Simulation summary

compound & case & theory & remark & QCC C_Q for In-115 [MHz] & EFG tensor asymmetry \\
\hline
a-InGaZnO$_{4}$ (cooling rate 270 K/ps) & In atom (neighbours O at 2.02, 2.10, 2.12, 2.14 and 2.43 Å; nearest metal Zn at 2.89 Å; 2.45 Å from the defect) at an O vacancy (charge +2; the missing O was bonded to 2 In and 1 Zn; nearest metals Zn at 2.0 Å, In at 2.5 Å, In at 2.6 Å, Zn at 2.8 Å and Zn at 3.0 Å) & LAK on r2SCAN geometries & such values missed their lab check, which had only other elements; a learned potential made the glass; includes a lasting rearrangement of the glass & -131 & 0.74 \\